Calculated properties

compound	symmetry	case	method	remark	result
Sm3Co6Sn5	Immm	-	PBE	-	formation energy per atom -0.34 eV atom⁻¹
ordered Hf0.8Zr0.2N	I4/mmm	-1% (001) biaxial strain	LAK	-	DOS near EF (about ±0.2 eV) 0.286 states/eV per atom
SnCsIBr2	P4/mmm	uniaxial strain ε = -2% along [110]	PBE	-	volume per atom 43.7 A^3/atom
ZnCd2MgTe4	Cm	-	PET-OMat-S (machine-learned potential)	-	lowest optical phonon frequency at Γ (imaginary shown as negative) 31.41 1/cm
MoTe2	-	sheet	Stillinger-Weber (force field)	without LO-TO splitting	top zone-centre optical mode 331 1/cm
WVN2	P4/mmm	-	r²SCAN	doubtful	spin polarisation in the vicinity of the Fermi level 10.00 %; maximum spin magnetic moment on a single atom 1.720 μB
Pt5HgP	P4/mmm	+3.6% biaxial strain in the (001) plane	PBE	-	perpendicular strain ε⊥ along the (001) normal -3.810 %
Ge5Si	P3m1	-2% (0001) biaxial strain	PET-MAD-S 1.6 (machine-learned potential)	-	elastic strain energy 8.991 meV atom⁻¹; direction-averaged in-plane stress σip (positive for tension) -3.321 GPa
L21 InCu2Lu	-	-	r²SCAN	without LO-TO splitting	top zone-centre optical mode 162 1/cm
InPt2YAs	P4/nmm	-	PBEsol	-	volume per atom 20.3 A^3/atom
SnZn2SiO6	R3	+1.2% (0001) biaxial strain	PBE	-	volume per atom 10.8 A^3/atom
Sn3GeO8	Pmm2	-	SevenNet-0 (machine-learned potential)	-	formation energy per atom -1.65 eV atom⁻¹
Ca2ZrTiO6	P4/mmm	on the lattice of Pb2ZrTiO6	MACE-MPA-0 (machine-learned potential)	-	bulk modulus B 136 GPa
Ca2MgPbGe2	P-4m2	-	PBE	-	cell parameter a 5.047 Å; unit-cell edge length c 6.816 Å; mass density 4.370 g/cm³; mean distance to the closest neighbouring atom 3.035 Å; shortest Ca–neighbor distance in the first coordination shell 3.075 Å; distance from calcium to the furthest atom in its first coordination sphere 3.569 Å
Zn2RuLi	Fm-3m	-	PBE	-	C44 74.63 GPa; Poisson's ratio (Hill) 0.342
GeS	-	2D form, isotropic in-plane strain of +3%	MACE-MPA-0 (machine-learned potential)	without LO-TO splitting	top zone-centre optical mode 309 1/cm
CuNiCo	P3m1	+0.75% (10-10) biaxial strain	PET-OMat-S (machine-learned potential)	-	elastic strain energy 1.154 meV atom⁻¹; direction-averaged in-plane stress σip (positive for tension) 2.184 GPa
BaSrZr2O6	Amm2	-	PET-MAD-S 1.6+D3(BJ) (machine-learned potential)	-	total-energy difference E − E(ordered Pmm2) -4.892 meV atom⁻¹
Rb2CuSbCl6	Fm-3m	-	PBEsol	-	directionally averaged hole effective mass (harmonic mean) 0.366 mₑ
SnSi2Ge3	I-4m2	+1.5% biaxial strain in the (001) plane	PBE	-	volume per atom 24.8 A^3/atom
AuInCl4	C2/m	-	PBE+D3(BJ)	-	mass density 4.831 g/cm³; mean distance to the closest neighbouring atom 2.565 Å; cell parameter a 11.75 Å; b 3.799 Å; unit-cell edge length c 7.057 Å; lattice angle β of the conventional cell 98.14 deg
YLa	P-6m2	-	PBEsol	-	DOS near EF (about ±0.2 eV) 1.835 states/eV per atom; Fermi-surface average of vF 2.765 10⁵ m/s
Fe4Co3Pd	Im-3m	-	LDA	-	formation energy per atom 0.15 eV atom⁻¹
A15 AlMo3	-	-	r²SCAN	doubtful: it includes the strain energy of another functional's geometry	formation energy per atom -0.25 eV atom⁻¹